Calculated properties

1. Cs2Zn3I8 in Cm: r2SCAN+rVV10 mean Cs Bader volume 41.0 Å3, mean Zn Bader volume 15.6 Å3, mean I Bader volume 49.6 Å3